First-principles data

When the (11-20) surface of Ba3Au (space group R-3m) (13.8 Å film) is calculated with r²SCAN+D4+SOC, the surface energy σ is 0.45 J/m2.

We ran MS2 on Sr₂SnPbH₁₂ (space group R-3, No. 148) and found that its optical absorption threshold at 10 per micron is 2.533 eV, its reflectivity at 589 nm is 22.11 %, its real refractive index (589 nm) is 2.772, its k (589 nm) is 0.082, its real refractive index (193 nm) is 1.729 and its k (193 nm) is 1.704.